Crystal; System; Method; Remark; Result
O-site vacancy in amorphous quaternary In–Ga–Zn–O, In:Ga:Zn = 10:1:1; realization no. 3 of the 177-atom cell; r2SCAN + transition-state theory; "a learned potential made the glass; not checked against measurements; corrected for the glass's own relaxation"; "activation energy Ea for diffusion of the defect with charge +2 between 100 and 400 °C 1.20 eV; log10 of the Arrhenius prefactor of the diffusivity in cm²/s for charge +2 between 100 and 400 °C -1.6"
H interstitial defect in a low-density amorphous InGaZnO₄ network (5.53 g cm⁻³); realization no. 5 of the 168-atom cell; HISS + transition-state theory with r2SCAN prefactors; "a learned potential made the glass; the activation energy is too high, to judge by measurements"; "activation energy Ea for diffusion of the defect with charge +1 between 100 and 400 °C 1.70 eV; log10 of the Arrhenius prefactor of the diffusivity in cm²/s for charge +1 between 100 and 400 °C -1.0"
hydrogen interstitial (H_i) in amorphous Ga-Zn oxide with Ga:Zn = 1:2; realization no. 2 of the 156-atom cell; HSE06 + transition-state theory with r2SCAN prefactors; "a learned potential made the glass; the activation energy is too high, to judge by measurements"; "activation energy Ea for diffusion of the defect with charge +1 between 100 and 400 °C 1.47 eV; log10 of the Arrhenius prefactor of the diffusivity in cm²/s for charge +1 between 100 and 400 °C -2.2"
amorphous indium gallium zinc oxide (In:Ga:Zn = 5:1:6 in atomic ratio) with interstitial hydrogen; realization no. 6 of the 162-atom cell; r2SCAN + transition-state theory; "a learned potential made the glass; the activation energy is too high, to judge by measurements"; "activation energy Ea for diffusion of the defect with charge +1 between 100 and 400 °C 1.04 eV; log10 of the Arrhenius prefactor of the diffusivity in cm²/s for charge +1 between 100 and 400 °C -1.3"
an O vacancy in amorphous In-Ga-Zn oxide (In:Ga:Zn = 3:1:1); 168-atom sample no. 4; DD-PBE0 + transition-state theory with r2SCAN prefactors; "a learned potential made the glass; not checked against measurements; the highest saddle's energy is only estimated"; "activation energy Ea for diffusion of the defect with charge +2 between 100 and 400 °C 1.20 eV; log10 of the Arrhenius prefactor of the diffusivity in cm²/s for charge +2 between 100 and 400 °C -1.7"
hydrogen interstitial (H_i) in amorphous In-Ga oxide with In:Ga = 1:1; realization no. 2 of the 180-atom cell; r2SCAN + transition-state theory; "a learned potential made the glass; the activation energy is too high, to judge by measurements"; "activation energy Ea for diffusion of the defect with charge +1 between 100 and 400 °C 1.21 eV; log10 of the Arrhenius prefactor of the diffusivity in cm²/s for charge +1 between 100 and 400 °C -1.8"
an O vacancy in amorphous In-Ga-Zn oxide (In:Ga:Zn = 3:1:2); 168-atom sample no. 5; DD-PBE0 + transition-state theory with r2SCAN prefactors; "a learned potential made the glass; not checked against measurements; the highest saddle's energy is only estimated"; "activation energy Ea for diffusion of the defect with charge +2 between 100 and 400 °C 1.02 eV; log10 of the Arrhenius prefactor of the diffusivity in cm²/s for charge +2 between 100 and 400 °C -1.5"
O-site vacancy in amorphous quaternary In–Ga–Zn–O, In:Ga:Zn = 1:4:1; realization no. 3 of the 174-atom cell; HSE06 + transition-state theory with r2SCAN prefactors; "a learned potential made the glass; not checked against measurements"; "activation energy Ea for diffusion of the defect with charge +2 between 100 and 400 °C 1.54 eV; log10 of the Arrhenius prefactor of the diffusivity in cm²/s for charge +2 between 100 and 400 °C -0.6"